Calculated properties

Within GGA-PBEsol, Ga₂BaGeO₆ (#148) (ordered R3̄ structure with 33% unlike-atom pairs) is found to have an energy relative to the R3̄ ordering with 67% unlike pairs of 76.51 meV atom⁻¹.
the titanium tin telluride TiSn₂Te₆ (#148) (ordered R3 structure with 67% unlike-atom pairs) was studied in PET-OMat-S (machine-learned potential) (remark: doubtful: it includes the strain energy of another functional's geometry), where its energy relative to the R3̄ ordering with 67% unlike pairs equals -2.872 meV atom⁻¹.
BaAl2TiO6 (R3) (R3 order with 67% unlike pairs) was studied in r²SCAN, where its energy relative to the R3̄ ordering with 67% unlike pairs equals 0.041 meV atom⁻¹.